Computed values

diamond cubic Si (Fd-3m, No. 227), sodium-carbon pair (Na_{i}–C_{Si}), spin-polarized, total moment 0 μB at charge state +1 and 1 μB at charge state 0; HSE06 + one-dimensional multiphonon theory (remark: one charge is never the lowest (negative U); the pair isn't bound at some charges; one vibration describes it poorly; from an extrapolated curve; other routes probably dominate; such values missed their lab check badly, and real capture can be far faster); direct multiphonon capture cross-section at 300 K (electron capture at charge +1) 7.3e-19 cm²; direct multiphonon capture cross-section at 150 K (electron capture at charge +1) 6e-24 cm²; direct multiphonon capture cross-section at 450 K (electron capture at charge +1) 3.1e-17 cm²; direct multiphonon capture coefficient at 300 K (electron capture at charge +1) 1.5e-11 cm³/s; activation energy of the capture cross-section near 300 K (electron capture at charge +1) 0.30 eV
wurtzite GaN (P63mc), In on Ga's site next to a vacancy of Ga, net spin 1 μB at charge -2 and 0 μB at charge -3; HISS + one-dimensional multiphonon theory with HSE06 coupling (remark: such values missed their lab check badly, and real capture can be far faster); direct multiphonon capture cross-section at 300 K (electron capture at charge -2) 5.6e-21 cm²
wurtzite BeO (P6_3mc, No. 186), lithium on the beryllium site (Li_{Be}), spin-polarized, total moment 2 μB at charge state +1 and 1 μB at charge state 0; HSE06 + one-dimensional multiphonon theory (remark: from an extrapolated curve; such values missed their lab check badly, and real capture can be far faster); direct multiphonon capture cross-section at 300 K (hole capture at charge 0) 4.4e-18 cm²; direct multiphonon capture cross-section at 150 K (hole capture at charge 0) 3.7e-18 cm²; direct multiphonon capture cross-section at 450 K (hole capture at charge 0) 8.3e-18 cm²; direct multiphonon capture coefficient at 300 K (hole capture at charge 0) 4.1e-11 cm³/s; activation energy of the capture cross-section near 300 K (hole capture at charge 0) 0.03 eV
tetragonal GeO2, silver on the germanium site (Ag_{Ge}), spin-polarized, total moment 2 μB at charge state -1 and 1 μB at charge state -2; DD-r2SCAN + one-dimensional multiphonon theory with HSE06 coupling (remark: from an extrapolated curve; such values missed their lab check badly, and real capture can be far faster); direct multiphonon capture cross-section at 300 K (electron capture at charge -1) 8.7e-17 cm²